Computed values

Crystal	Case	Theory	Remark	Reaction enthalpy at 298 K [eV]
reaction Ru(acac)2(CO)2(g) + 18 H2O(g) → Ru(s) + 12 CO2(g) + 25 H2(g)	acac: acetylacetonate	ωB97M-V with measured sublimation enthalpies	this method missed its lab check	7.94